Calculations on heavily magnesium-doped SiGe (F-43m, 1.5×10²¹ dopant atoms/cm³ on 6.25% of the germanium sites) (ordered alloy, periodic array of neutral dopants, at the undoped r2SCAN lattice, no spin-orbit coupling) with r2SCAN meta-GGA (remark: not checked against measurements) yield a rigid-band EV − EF of the undoped host at the same hole density of 0.673 eV and a Fermi-level density of states N(EF) for the same number of holes in rigid host bands of 7.8e+21 per eV per cm³. With LAK on r²SCAN geometries, we obtain for Si3Ge (P-4m2) with Tl on 12.5% of the Ge sites (1.5×10²¹ cm⁻³) (ordered alloy, periodic array of neutral dopants, at the undoped r2SCAN lattice, no spin-orbit coupling) (remark: not checked against measurements) a distance of EF below the VB edge (undoped host, equal number of holes, jellium countercharge) of 0.420 eV. With r2SCAN meta-GGA, we obtain for Mn-substituted InP (F-43m, 3.12% Mn occupancy on the In site, 6.1×10²⁰ cm⁻³) (periodic array of neutral dopants, at the undoped r2SCAN+rVV10 lattice, site symmetry -43m, no spin-orbit coupling) (remark: not checked against measurements) a distance of EF below the VB edge (undoped host, equal number of holes, jellium countercharge) of 0.175 eV. Calculations on AlSb (F-43m) with Zn on 3.12% of the Al sites (5.4×10²⁰ cm⁻³) (periodic array of neutral dopants, at the undoped r2SCAN+rVV10 lattice, no spin-orbit coupling) with TASK on r²SCAN geometries (remark: not checked against measurements) yield a Fermi level position below the valence band maximum of 0.172 eV and an energy difference between the conduction band edge and the Fermi level (Ec − EF) of 2.210 eV.